Relaxed structures from a DFT study of these cases:
- a 2-atom Sn cluster on bare GaAs(110)
- a single Sn adatom on bare GaAs(110)
- a 3-atom Sn cluster on bare GaAs(110)
- a 4-atom Sn cluster on bare GaAs(110)
- a 5-atom Sn cluster on bare GaAs(110)
- a 6-atom Sn cluster on bare GaAs(110)

They can include metastable forms and reference structures, such as a clean host or a free molecule. Learned potentials proposed many of the starting structures, and made any amorphous part.

A slab (As30Ga30Sn), relaxed in r2SCAN+rVV10 with the first 24 atoms held:
61
Lattice="11.9803 0 0 0 11.2952 0 0 0 27" pbc="T T F"
As 1.997 1.584 2
As 5.99 1.584 2
As 9.984 1.584 2
As 1.997 7.231 2
As 5.99 7.231 2
As 9.984 7.231 2
Ga 0 0.396 2.671
Ga 3.993 0.396 2.671
Ga 7.987 0.396 2.671
Ga 0 6.044 2.671
Ga 3.993 6.044 2.671
Ga 7.987 6.044 2.671
Ga 1.997 2.787 4.159
Ga 5.99 2.787 4.159
Ga 9.984 2.787 4.159
As 0 4.21 4.238
As 3.993 4.21 4.238
As 7.987 4.21 4.238
Ga 1.997 8.434 4.159
Ga 5.99 8.434 4.159
Ga 9.984 8.434 4.159
As 0 9.858 4.238
As 3.993 9.858 4.238
As 7.987 9.858 4.238
As 2.014 1.425 6.234
As 5.984 1.424 6.234
As 9.99 1.389 6.192
Ga 0.028 5.664 6.222
Ga 3.996 5.656 6.239
Ga 7.967 5.663 6.224
As 5.988 7.101 6.249
As 9.988 7.063 6.203
Ga 0.028 11.276 6.242
Ga 7.971 11.276 6.243
As 2.007 7.102 6.251
Ga 3.998 11.262 6.257
Ga 9.986 2.853 8.14
As 3.993 4.228 8.237
As 0.007 4.265 8.206
As 7.979 4.256 8.201
Ga 1.983 2.819 8.276
Ga 6.001 2.818 8.274
Ga 9.986 8.384 8.261
As 3.993 9.825 8.269
As 7.996 9.849 8.259
As 11.971 9.856 8.259
Ga 1.98 8.39 8.383
Ga 6.006 8.388 8.38
Ga 0.073 0.439 9.778
Ga 3.994 0.405 9.783
Ga 7.915 0.437 9.772
Ga 3.987 6.021 9.871
Ga 7.978 5.814 10.114
Ga 11.973 5.826 10.113
As 9.984 1.633 10.315
As 9.972 7.258 10.418
As 2.026 1.641 10.467
As 5.965 1.641 10.464
As 1.976 7.176 10.541
As 6 7.18 10.535
Sn 9.972 4.364 11.438

A slab (As30Ga30Sn), relaxed in PBEsol with the first 24 atoms held:
61
Lattice="11.9803 0 0 0 11.2952 0 0 0 27" pbc="T T F"
As 1.997 1.584 2
As 5.99 1.584 2
As 9.984 1.584 2
As 1.997 7.231 2
As 5.99 7.231 2
As 9.984 7.231 2
Ga 0 0.396 2.671
Ga 3.993 0.396 2.671
Ga 7.987 0.396 2.671
Ga 0 6.044 2.671
Ga 3.993 6.044 2.671
Ga 7.987 6.044 2.671
Ga 1.997 2.787 4.159
Ga 5.99 2.787 4.159
Ga 9.984 2.787 4.159
As 0 4.21 4.238
As 3.993 4.21 4.238
As 7.987 4.21 4.238
Ga 1.997 8.434 4.159
Ga 5.99 8.434 4.159
Ga 9.984 8.434 4.159
As 0 9.858 4.238
As 3.993 9.858 4.238
As 7.987 9.858 4.238
As 2.01 1.43 6.239
As 5.979 1.43 6.238
As 9.985 1.391 6.196
Ga 0.026 5.666 6.224
Ga 3.994 5.658 6.241
Ga 7.963 5.666 6.224
As 9.984 7.066 6.208
Ga 0.025 11.279 6.245
Ga 7.965 11.278 6.246
As 2.005 7.108 6.256
As 5.984 7.107 6.255
Ga 3.994 11.264 6.26
Ga 9.985 2.846 8.155
As 3.994 4.228 8.241
As 0.008 4.263 8.213
As 7.98 4.261 8.212
Ga 1.985 2.814 8.286
Ga 6.003 2.813 8.286
Ga 9.985 8.38 8.274
As 3.995 9.825 8.274
As 7.996 9.851 8.262
As 11.973 9.852 8.263
Ga 1.983 8.386 8.394
Ga 6.005 8.385 8.393
Ga 0.081 0.45 9.769
Ga 3.994 0.418 9.777
Ga 7.908 0.449 9.768
Ga 3.994 6.029 9.868
Ga 0.005 5.834 10.11
Ga 7.983 5.829 10.111
As 9.984 1.634 10.337
As 9.983 7.265 10.441
As 2.028 1.656 10.486
As 5.961 1.656 10.486
As 1.985 7.189 10.561
As 6.005 7.187 10.56
Sn 9.986 4.359 11.387

A slab (As30Ga30Sn), relaxed in rev-vdW-DF2 with the first 24 atoms held:
61
Lattice="11.9803 0 0 0 11.2952 0 0 0 27" pbc="T T F"
As 1.997 1.584 2
As 5.99 1.584 2
As 9.984 1.584 2
As 1.997 7.231 2
As 5.99 7.231 2
As 9.984 7.231 2
Ga 0 0.396 2.671
Ga 3.993 0.396 2.671
Ga 7.987 0.396 2.671
Ga 0 6.044 2.671
Ga 3.993 6.044 2.671
Ga 7.987 6.044 2.671
Ga 1.997 2.787 4.159
Ga 5.99 2.787 4.159
Ga 9.984 2.787 4.159
As 0 4.21 4.238
As 3.993 4.21 4.238
As 7.987 4.21 4.238
Ga 1.997 8.434 4.159
Ga 5.99 8.434 4.159
Ga 9.984 8.434 4.159
As 0 9.858 4.238
As 3.993 9.858 4.238
As 7.987 9.858 4.238
As 9.985 1.402 6.236
As 9.984 7.069 6.245
As 2.009 1.438 6.28
As 5.979 1.438 6.279
Ga 0.028 5.65 6.268
Ga 3.993 5.646 6.279
Ga 7.96 5.65 6.268
As 2.005 7.115 6.295
As 5.982 7.114 6.294
Ga 0.024 11.268 6.284
Ga 3.994 11.256 6.296
Ga 7.965 11.268 6.284
Ga 9.983 2.841 8.237
As 3.993 4.234 8.316
As 0.008 4.274 8.299
As 7.978 4.273 8.297
As 3.994 9.832 8.343
As 7.998 9.853 8.332
As 11.97 9.854 8.332
Ga 1.981 2.802 8.373
Ga 6.005 2.801 8.372
Ga 9.984 8.354 8.357
Ga 1.982 8.373 8.476
Ga 6.005 8.372 8.475
Ga 0.082 0.425 9.91
Ga 3.994 0.397 9.92
Ga 7.905 0.424 9.909
Ga 3.992 6.011 10.012
Ga 0.004 5.816 10.258
Ga 7.98 5.81 10.259
As 9.983 1.645 10.452
As 2.027 1.669 10.624
As 5.96 1.668 10.624
As 9.98 7.284 10.574
As 1.98 7.209 10.693
As 6.005 7.208 10.692
Sn 9.982 4.346 11.641

A slab (As30Ga30Sn2), relaxed in r2SCAN+rVV10 with the first 24 atoms held:
62
Lattice="11.9803 0 0 0 11.2952 0 0 0 27" pbc="T T F"
As 1.997 1.584 2
As 5.99 1.584 2
As 9.984 1.584 2
As 1.997 7.231 2
As 5.99 7.231 2
As 9.984 7.231 2
Ga 0 0.396 2.671
Ga 3.993 0.396 2.671
Ga 7.987 0.396 2.671
Ga 0 6.044 2.671
Ga 3.993 6.044 2.671
Ga 7.987 6.044 2.671
Ga 1.997 2.787 4.159
Ga 5.99 2.787 4.159
Ga 9.984 2.787 4.159
As 0 4.21 4.238
As 3.993 4.21 4.238
As 7.987 4.21 4.238
Ga 1.997 8.434 4.159
Ga 5.99 8.434 4.159
Ga 9.984 8.434 4.159
As 0 9.858 4.238
As 3.993 9.858 4.238
As 7.987 9.858 4.238
Ga 3.994 0.036 6.207
Ga 7.997 0.003 6.242
Ga 11.972 0.002 6.242
As 1.981 1.441 6.231
As 6.007 1.442 6.232
Ga 3.994 5.63 6.226
Ga 8 5.622 6.248
Ga 11.968 5.62 6.25
As 1.989 7.045 6.203
As 5.999 7.045 6.203
As 9.984 7.075 6.242
As 9.985 1.455 6.255
As 3.992 4.132 8.178
Ga 2.036 8.497 8.168
Ga 5.955 8.497 8.167
As 0.01 9.876 8.249
As 3.995 9.924 8.162
As 7.98 9.877 8.248
As 0.025 4.205 8.272
As 7.962 4.204 8.269
Ga 9.985 8.47 8.282
Ga 2.006 2.696 8.371
Ga 5.98 2.698 8.371
Ga 9.983 2.78 8.369
Ga 3.993 5.94 9.725
Ga 8.069 6.058 9.81
Ga 11.901 6.06 9.813
Ga 0.041 0.371 9.902
Ga 7.944 0.371 9.901
Ga 3.995 11.216 10.241
As 2.042 7.208 10.318
As 5.948 7.205 10.314
As 2.072 1.507 10.497
As 5.914 1.51 10.497
As 9.983 1.546 10.506
As 9.984 7.328 10.514
Sn 2.567 9.306 12.045
Sn 5.436 9.306 12.038

A slab (As30Ga30Sn2), relaxed in r2SCAN+rVV10 with the first 24 atoms held:
62
Lattice="11.9803 0 0 0 11.2952 0 0 0 27" pbc="T T F"
As 1.997 1.584 2
As 5.99 1.584 2
As 9.984 1.584 2
As 1.997 7.231 2
As 5.99 7.231 2
As 9.984 7.231 2
Ga 0 0.396 2.671
Ga 3.993 0.396 2.671
Ga 7.987 0.396 2.671
Ga 0 6.044 2.671
Ga 3.993 6.044 2.671
Ga 7.987 6.044 2.671
Ga 1.997 2.787 4.159
Ga 5.99 2.787 4.159
Ga 9.984 2.787 4.159
As 0 4.21 4.238
As 3.993 4.21 4.238
As 7.987 4.21 4.238
Ga 1.997 8.434 4.159
Ga 5.99 8.434 4.159
Ga 9.984 8.434 4.159
As 0 9.858 4.238
As 3.993 9.858 4.238
As 7.987 9.858 4.238
Ga 0.001 0.042 6.202
Ga 3.996 0.002 6.245
Ga 7.971 0.012 6.24
As 9.969 1.445 6.23
As 2.011 1.45 6.239
Ga 0.022 5.632 6.225
Ga 7.975 5.613 6.25
As 9.985 7.026 6.183
As 2.023 7.051 6.215
As 5.998 7.073 6.242
As 5.982 1.457 6.261
Ga 4.019 5.613 6.259
Ga 10.004 8.49 8.121
As 11.972 9.919 8.148
As 0.001 4.157 8.191
Ga 1.955 8.503 8.186
As 8.001 9.88 8.226
As 3.983 4.203 8.294
As 8.003 4.182 8.266
Ga 5.994 8.475 8.278
As 3.987 9.878 8.255
Ga 1.997 2.716 8.379
Ga 6.005 2.735 8.411
Ga 10.005 2.703 8.364
Ga 11.96 5.968 9.737
Ga 7.84 6.042 9.778
Ga 4.01 6.073 9.835
Ga 4.004 0.385 9.901
Ga 8.13 0.209 10.047
Ga 0.03 11.245 10.202
As 9.954 7.193 10.264
As 1.896 7.26 10.37
As 1.956 1.508 10.498
As 6.067 1.48 10.541
As 10.098 1.537 10.484
As 5.951 7.328 10.507
Sn 10.136 9.458 11.795
Sn 1.034 9.356 12.145

A slab (As30Ga30Sn2, net moment 2 μB), relaxed in r2SCAN+rVV10 with the first 24 atoms held:
62
Lattice="11.9803 0 0 0 11.2952 0 0 0 27" pbc="T T F"
As 1.997 1.584 2
As 5.99 1.584 2
As 9.984 1.584 2
As 1.997 7.231 2
As 5.99 7.231 2
As 9.984 7.231 2
Ga 0 0.396 2.671
Ga 3.993 0.396 2.671
Ga 7.987 0.396 2.671
Ga 0 6.044 2.671
Ga 3.993 6.044 2.671
Ga 7.987 6.044 2.671
Ga 1.997 2.787 4.159
Ga 5.99 2.787 4.159
Ga 9.984 2.787 4.159
As 0 4.21 4.238
As 3.993 4.21 4.238
As 7.987 4.21 4.238
Ga 1.997 8.434 4.159
Ga 5.99 8.434 4.159
Ga 9.984 8.434 4.159
As 0 9.858 4.238
As 3.993 9.858 4.238
As 7.987 9.858 4.238
Ga 3.994 0.041 6.197
Ga 7.993 0.007 6.234
Ga 11.976 0.007 6.235
As 1.985 1.447 6.235
As 6.004 1.447 6.235
As 9.984 1.458 6.249
Ga 3.994 5.621 6.237
Ga 7.99 5.623 6.247
Ga 11.978 5.624 6.248
As 1.994 7.051 6.213
As 5.994 7.051 6.213
As 9.984 7.066 6.238
As 3.995 9.918 8.138
As 3.993 4.143 8.219
Ga 2.037 8.482 8.203
Ga 5.953 8.483 8.203
As 0.008 9.868 8.23
As 7.981 9.868 8.23
Ga 9.983 2.813 8.344
As 0.033 4.217 8.274
As 7.953 4.218 8.274
Ga 9.985 8.464 8.274
Ga 2.003 2.702 8.38
Ga 5.984 2.701 8.379
Ga 3.994 5.979 9.738
Ga 0.014 0.396 9.83
Ga 7.972 0.397 9.83
Ga 8.025 6.093 9.81
Ga 11.94 6.091 9.81
Ga 3.993 11.281 10.161
As 2.064 7.266 10.382
As 5.922 7.267 10.383
As 2.041 1.486 10.51
As 5.945 1.486 10.511
As 9.983 1.574 10.474
As 9.983 7.324 10.493
Sn 3.99 9.123 11.865
Sn 3.989 8.242 14.469

A slab (As30Ga30Sn2, net moment 2 μB), relaxed in r2SCAN+rVV10 with the first 24 atoms held:
62
Lattice="11.9803 0 0 0 11.2952 0 0 0 27" pbc="T T F"
As 1.997 1.584 2
As 5.99 1.584 2
As 9.984 1.584 2
As 1.997 7.231 2
As 5.99 7.231 2
As 9.984 7.231 2
Ga 0 0.396 2.671
Ga 3.993 0.396 2.671
Ga 7.987 0.396 2.671
Ga 0 6.044 2.671
Ga 3.993 6.044 2.671
Ga 7.987 6.044 2.671
Ga 1.997 2.787 4.159
Ga 5.99 2.787 4.159
Ga 9.984 2.787 4.159
As 0 4.21 4.238
As 3.993 4.21 4.238
As 7.987 4.21 4.238
Ga 1.997 8.434 4.159
Ga 5.99 8.434 4.159
Ga 9.984 8.434 4.159
As 0 9.858 4.238
As 3.993 9.858 4.238
As 7.987 9.858 4.238
As 2 1.42 6.238
As 5.99 1.405 6.212
As 9.989 1.403 6.212
Ga 0.007 5.654 6.235
Ga 3.99 5.654 6.235
Ga 7.99 5.686 6.2
As 1.999 7.104 6.248
As 5.981 7.093 6.235
As 9.999 7.094 6.236
Ga 0.005 11.272 6.247
Ga 3.994 11.272 6.247
Ga 7.989 11.269 6.238
As 7.988 4.269 8.146
Ga 6.029 2.834 8.203
Ga 9.949 2.834 8.203
As 4.002 4.221 8.231
As 11.976 4.222 8.231
As 7.988 9.793 8.22
Ga 1.998 2.816 8.277
Ga 1.998 8.46 8.342
As 4.028 9.861 8.271
As 11.948 9.863 8.272
Ga 5.999 8.349 8.379
Ga 9.976 8.349 8.379
Ga 7.985 0.336 9.74
Ga 0.041 0.443 9.805
Ga 3.957 0.445 9.801
Ga 4.006 6.046 9.829
Ga 11.963 6.046 9.83
Ga 7.982 5.633 10.171
As 6.053 1.623 10.383
As 9.921 1.614 10.379
As 1.999 1.669 10.492
As 6.031 7.136 10.511
As 9.936 7.135 10.511
As 1.995 7.224 10.474
Sn 7.982 3.475 11.876
Sn 7.986 2.333 14.379

A slab (As30Ga30Sn2), relaxed in PBEsol with the first 24 atoms held:
62
Lattice="11.9803 0 0 0 11.2952 0 0 0 27" pbc="T T F"
As 1.997 1.584 2
As 5.99 1.584 2
As 9.984 1.584 2
As 1.997 7.231 2
As 5.99 7.231 2
As 9.984 7.231 2
Ga 0 0.396 2.671
Ga 3.993 0.396 2.671
Ga 7.987 0.396 2.671
Ga 0 6.044 2.671
Ga 3.993 6.044 2.671
Ga 7.987 6.044 2.671
Ga 1.997 2.787 4.159
Ga 5.99 2.787 4.159
Ga 9.984 2.787 4.159
As 0 4.21 4.238
As 3.993 4.21 4.238
As 7.987 4.21 4.238
Ga 1.997 8.434 4.159
Ga 5.99 8.434 4.159
Ga 9.984 8.434 4.159
As 0 9.858 4.238
As 3.993 9.858 4.238
As 7.987 9.858 4.238
Ga 3.994 0.043 6.204
Ga 7.998 0.005 6.245
Ga 11.97 0.005 6.245
As 1.978 1.448 6.238
As 6.009 1.448 6.238
Ga 3.993 5.63 6.231
As 1.989 7.047 6.205
As 5.998 7.047 6.205
As 9.984 7.079 6.246
As 9.984 1.463 6.261
Ga 8.001 5.624 6.252
Ga 11.967 5.623 6.253
As 3.993 4.127 8.186
Ga 2.035 8.495 8.175
Ga 5.954 8.494 8.174
As 3.994 9.928 8.162
As 0.027 4.205 8.278
As 7.96 4.204 8.276
Ga 9.984 8.468 8.291
As 0.01 9.878 8.254
As 7.978 9.878 8.254
Ga 2.003 2.689 8.387
Ga 5.983 2.69 8.387
Ga 9.983 2.777 8.384
Ga 3.993 5.958 9.716
Ga 8.072 6.076 9.803
Ga 11.897 6.078 9.804
Ga 0.042 0.377 9.906
Ga 7.943 0.375 9.908
Ga 3.993 11.229 10.23
As 2.041 7.225 10.337
As 5.948 7.223 10.334
As 2.074 1.515 10.525
As 5.913 1.516 10.525
As 9.983 1.554 10.527
As 9.984 7.348 10.533
Sn 2.562 9.339 12.026
Sn 5.436 9.339 12.02

A slab (As30Ga30Sn2), relaxed in rev-vdW-DF2 with the first 24 atoms held:
62
Lattice="11.9803 0 0 0 11.2952 0 0 0 27" pbc="T T F"
As 1.997 1.584 2
As 5.99 1.584 2
As 9.984 1.584 2
As 1.997 7.231 2
As 5.99 7.231 2
As 9.984 7.231 2
Ga 0 0.396 2.671
Ga 3.993 0.396 2.671
Ga 7.987 0.396 2.671
Ga 0 6.044 2.671
Ga 3.993 6.044 2.671
Ga 7.987 6.044 2.671
Ga 1.997 2.787 4.159
Ga 5.99 2.787 4.159
Ga 9.984 2.787 4.159
As 0 4.21 4.238
As 3.993 4.21 4.238
As 7.987 4.21 4.238
Ga 1.997 8.434 4.159
Ga 5.99 8.434 4.159
Ga 9.984 8.434 4.159
As 0 9.858 4.238
As 3.993 9.858 4.238
As 7.987 9.858 4.238
Ga 3.993 0.026 6.249
As 1.988 7.057 6.246
As 5.999 7.057 6.246
As 1.977 1.451 6.277
As 6.009 1.451 6.277
As 9.984 1.467 6.301
Ga 3.993 5.623 6.266
Ga 8.001 5.614 6.291
Ga 11.966 5.614 6.292
As 9.984 7.089 6.289
Ga 7.999 11.285 6.286
Ga 11.968 11.285 6.286
As 3.993 4.132 8.246
As 0.026 4.204 8.345
As 7.961 4.204 8.345
Ga 2.038 8.479 8.264
Ga 5.949 8.479 8.264
As 0.011 9.886 8.335
As 3.994 9.941 8.257
As 7.975 9.886 8.334
Ga 9.984 8.456 8.381
Ga 2.006 2.674 8.467
Ga 5.98 2.674 8.467
Ga 9.983 2.756 8.471
Ga 3.993 5.918 9.87
Ga 8.079 6.043 9.949
Ga 11.89 6.044 9.95
Ga 0.046 0.357 10.058
Ga 7.939 0.356 10.059
Ga 3.993 11.214 10.374
As 2.037 7.222 10.469
As 5.951 7.221 10.467
As 2.081 1.543 10.656
As 5.905 1.543 10.656
As 9.983 1.569 10.672
As 9.984 7.356 10.674
Sn 2.538 9.345 12.205
Sn 5.459 9.345 12.201

A slab (As30Ga30Sn2, net moment 2 μB), relaxed in PBEsol with the first 24 atoms held:
62
Lattice="11.9803 0 0 0 11.2952 0 0 0 27" pbc="T T F"
As 1.997 1.584 2
As 5.99 1.584 2
As 9.984 1.584 2
As 1.997 7.231 2
As 5.99 7.231 2
As 9.984 7.231 2
Ga 0 0.396 2.671
Ga 3.993 0.396 2.671
Ga 7.987 0.396 2.671
Ga 0 6.044 2.671
Ga 3.993 6.044 2.671
Ga 7.987 6.044 2.671
Ga 1.997 2.787 4.159
Ga 5.99 2.787 4.159
Ga 9.984 2.787 4.159
As 0 4.21 4.238
As 3.993 4.21 4.238
As 7.987 4.21 4.238
Ga 1.997 8.434 4.159
Ga 5.99 8.434 4.159
Ga 9.984 8.434 4.159
As 0 9.858 4.238
As 3.993 9.858 4.238
As 7.987 9.858 4.238
Ga 3.993 0.046 6.197
Ga 7.993 0.01 6.237
Ga 11.974 0.01 6.238
As 1.983 1.453 6.241
As 6.004 1.453 6.241
Ga 3.993 5.623 6.242
As 1.994 7.055 6.217
As 5.993 7.055 6.217
As 9.983 7.072 6.241
As 9.984 1.464 6.254
Ga 7.99 5.627 6.251
Ga 11.977 5.627 6.251
As 3.993 9.921 8.146
As 3.993 4.139 8.223
Ga 2.036 8.477 8.217
Ga 5.951 8.477 8.217
As 0.009 9.87 8.236
As 7.978 9.87 8.236
As 0.035 4.218 8.279
As 7.952 4.218 8.279
Ga 9.984 8.463 8.284
Ga 2 2.697 8.392
Ga 5.987 2.697 8.392
Ga 9.983 2.813 8.354
Ga 3.994 5.99 9.735
Ga 0.013 0.411 9.826
Ga 7.973 0.411 9.826
Ga 8.029 6.117 9.795
Ga 11.937 6.116 9.795
Ga 3.993 11.292 10.163
As 2.069 7.28 10.409
As 5.918 7.281 10.41
As 2.043 1.494 10.535
As 5.943 1.494 10.535
As 9.983 1.588 10.493
As 9.983 7.346 10.512
Sn 3.992 9.108 11.825
Sn 3.992 8.142 14.402

A slab (As30Ga30Sn2, net moment 2 μB), relaxed in rev-vdW-DF2 with the first 24 atoms held:
62
Lattice="11.9803 0 0 0 11.2952 0 0 0 27" pbc="T T F"
As 1.997 1.584 2
As 5.99 1.584 2
As 9.984 1.584 2
As 1.997 7.231 2
As 5.99 7.231 2
As 9.984 7.231 2
Ga 0 0.396 2.671
Ga 3.993 0.396 2.671
Ga 7.987 0.396 2.671
Ga 0 6.044 2.671
Ga 3.993 6.044 2.671
Ga 7.987 6.044 2.671
Ga 1.997 2.787 4.159
Ga 5.99 2.787 4.159
Ga 9.984 2.787 4.159
As 0 4.21 4.238
As 3.993 4.21 4.238
As 7.987 4.21 4.238
Ga 1.997 8.434 4.159
Ga 5.99 8.434 4.159
Ga 9.984 8.434 4.159
As 0 9.858 4.238
As 3.993 9.858 4.238
As 7.987 9.858 4.238
Ga 3.993 0.028 6.242
As 1.983 1.457 6.281
As 6.003 1.457 6.281
As 9.984 1.465 6.292
Ga 3.993 5.616 6.277
Ga 7.99 5.619 6.287
Ga 11.977 5.619 6.287
As 1.994 7.066 6.259
As 5.993 7.066 6.259
As 9.983 7.082 6.284
Ga 7.993 11.291 6.277
Ga 11.975 11.291 6.278
As 3.993 9.933 8.24
As 3.993 4.144 8.288
As 0.032 4.221 8.343
As 7.954 4.221 8.343
Ga 2.039 8.462 8.308
Ga 5.948 8.462 8.308
As 0.011 9.878 8.315
As 7.976 9.878 8.315
Ga 9.983 2.793 8.435
Ga 9.984 8.45 8.373
Ga 2 2.684 8.473
Ga 5.986 2.683 8.473
Ga 3.994 5.962 9.877
Ga 8.036 6.08 9.945
Ga 11.931 6.079 9.945
Ga 0.014 0.395 9.975
Ga 7.972 0.395 9.974
Ga 3.993 0.003 10.294
As 2.062 7.277 10.542
As 5.925 7.277 10.543
As 9.983 1.61 10.634
As 2.043 1.527 10.669
As 5.943 1.527 10.669
As 9.983 7.356 10.653
Sn 3.992 9.136 12.018
Sn 3.991 8.13 14.614

A slab (As30Ga30Sn3), relaxed in r2SCAN+rVV10 with the first 24 atoms held:
63
Lattice="11.9803 0 0 0 11.2952 0 0 0 27" pbc="T T F"
As 1.997 1.584 2
As 5.99 1.584 2
As 9.984 1.584 2
As 1.997 7.231 2
As 5.99 7.231 2
As 9.984 7.231 2
Ga 0 0.396 2.671
Ga 3.993 0.396 2.671
Ga 7.987 0.396 2.671
Ga 0 6.044 2.671
Ga 3.993 6.044 2.671
Ga 7.987 6.044 2.671
Ga 1.997 2.787 4.159
Ga 5.99 2.787 4.159
Ga 9.984 2.787 4.159
As 0 4.21 4.238
As 3.993 4.21 4.238
As 7.987 4.21 4.238
Ga 1.997 8.434 4.159
Ga 5.99 8.434 4.159
Ga 9.984 8.434 4.159
As 0 9.858 4.238
As 3.993 9.858 4.238
As 7.987 9.858 4.238
Ga 0.007 0.002 6.241
Ga 3.993 0.035 6.219
Ga 8.015 0.026 6.221
As 6.007 1.442 6.229
As 1.993 1.456 6.242
As 10.012 1.453 6.246
Ga 3.977 5.621 6.24
Ga 8.015 5.614 6.247
As 1.983 7.048 6.207
As 5.995 7.021 6.193
As 9.99 7.071 6.241
Ga 11.967 5.607 6.262
Ga 5.952 8.565 8.07
As 7.989 4.133 8.229
As 3.997 4.163 8.223
Ga 2.021 8.512 8.157
As 7.977 9.905 8.196
As 3.974 9.953 8.204
As 0.013 4.194 8.295
Ga 9.969 8.479 8.269
As 11.975 9.888 8.256
Ga 2 2.712 8.393
Ga 5.959 2.687 8.372
Ga 9.98 2.699 8.404
Ga 8.225 5.948 9.758
Ga 4.006 5.978 9.779
Ga 11.973 6.084 9.809
Ga 11.944 0.406 9.9
Ga 7.795 0.144 10.103
As 6.112 7.138 10.17
As 2.085 7.294 10.325
Ga 3.958 11.264 10.313
As 1.999 1.522 10.515
As 9.87 1.457 10.54
As 5.867 1.558 10.5
As 10.03 7.318 10.508
Sn 6.32 9.425 11.72
Sn 3.161 9.232 12.169
Sn 5.171 7.136 12.929

A slab (As30Ga30Sn3), relaxed in r2SCAN+rVV10 with the first 24 atoms held:
63
Lattice="11.9803 0 0 0 11.2952 0 0 0 27" pbc="T T F"
As 1.997 1.584 2
As 5.99 1.584 2
As 9.984 1.584 2
As 1.997 7.231 2
As 5.99 7.231 2
As 9.984 7.231 2
Ga 0 0.396 2.671
Ga 3.993 0.396 2.671
Ga 7.987 0.396 2.671
Ga 0 6.044 2.671
Ga 3.993 6.044 2.671
Ga 7.987 6.044 2.671
Ga 1.997 2.787 4.159
Ga 5.99 2.787 4.159
Ga 9.984 2.787 4.159
As 0 4.21 4.238
As 3.993 4.21 4.238
As 7.987 4.21 4.238
Ga 1.997 8.434 4.159
Ga 5.99 8.434 4.159
Ga 9.984 8.434 4.159
As 0 9.858 4.238
As 3.993 9.858 4.238
As 7.987 9.858 4.238
Ga 8.02 0.028 6.218
Ga 3.975 0.065 6.177
As 6.005 1.435 6.23
As 1.961 1.454 6.239
As 10.011 1.461 6.247
As 1.985 7.044 6.209
As 5.995 7.023 6.195
As 9.982 7.066 6.243
Ga 3.974 5.615 6.25
Ga 8.008 5.612 6.258
Ga 11.968 5.622 6.257
Ga 11.976 11.268 6.259
Ga 5.995 8.619 8.018
As 3.97 9.938 8.122
As 4.005 4.164 8.213
Ga 2.054 8.436 8.215
As 8.04 9.897 8.217
Ga 9.972 2.827 8.331
As 0.026 4.249 8.305
As 7.95 4.216 8.256
Ga 9.975 8.381 8.331
As 0.003 9.818 8.27
Ga 2.009 2.742 8.364
Ga 5.982 2.705 8.358
Ga 7.946 0.407 9.84
Ga 11.967 0.397 9.817
Ga 11.876 6.07 9.932
Ga 4.018 5.666 10.104
Ga 3.913 0.018 10.151
Ga 8.013 5.672 10.228
As 5.839 7.516 10.256
As 2.104 7.158 10.352
As 1.995 1.527 10.49
As 5.907 1.478 10.51
As 9.962 1.584 10.467
As 9.88 7.257 10.555
Sn 3.871 9.001 11.684
Sn 5.954 5.216 11.914
Sn 6.264 7.981 12.925

A slab (As30Ga30Sn3), relaxed in r2SCAN+rVV10 with the first 24 atoms held:
63
Lattice="11.9803 0 0 0 11.2952 0 0 0 27" pbc="T T F"
As 1.997 1.584 2
As 5.99 1.584 2
As 9.984 1.584 2
As 1.997 7.231 2
As 5.99 7.231 2
As 9.984 7.231 2
Ga 0 0.396 2.671
Ga 3.993 0.396 2.671
Ga 7.987 0.396 2.671
Ga 0 6.044 2.671
Ga 3.993 6.044 2.671
Ga 7.987 6.044 2.671
Ga 1.997 2.787 4.159
Ga 5.99 2.787 4.159
Ga 9.984 2.787 4.159
As 0 4.21 4.238
As 3.993 4.21 4.238
As 7.987 4.21 4.238
Ga 1.997 8.434 4.159
Ga 5.99 8.434 4.159
Ga 9.984 8.434 4.159
As 0 9.858 4.238
As 3.993 9.858 4.238
As 7.987 9.858 4.238
As 1.998 1.386 6.192
As 5.991 1.409 6.221
As 9.985 1.409 6.221
Ga 7.987 5.641 6.247
Ga 4 5.672 6.229
Ga 11.975 5.672 6.229
As 1.998 7.088 6.234
As 6.011 7.1 6.243
As 9.963 7.099 6.243
Ga 3.999 11.261 6.239
Ga 11.977 11.261 6.24
Ga 7.988 11.279 6.251
Ga 1.998 2.89 8.105
Ga 5.947 2.877 8.182
Ga 10.027 2.877 8.18
As 0.013 4.291 8.218
As 3.982 4.292 8.221
As 0.02 9.747 8.196
As 3.974 9.748 8.195
As 7.987 4.242 8.279
As 7.988 9.922 8.31
Ga 1.998 8.232 8.442
Ga 6.011 8.384 8.378
Ga 9.965 8.38 8.379
Ga 4.078 0.257 9.725
Ga 11.893 0.256 9.725
Ga 7.985 0.488 9.888
Ga 7.988 6.103 9.891
As 1.995 1.399 10.155
Ga 0.005 5.625 10.302
Ga 3.993 5.628 10.306
As 5.89 1.668 10.404
As 10.081 1.668 10.402
As 5.943 7.194 10.494
As 10.035 7.191 10.494
As 1.997 7.07 10.557
Sn 1.993 3.246 12.03
Sn 4.815 3.734 12.214
Sn 11.151 3.734 12.212
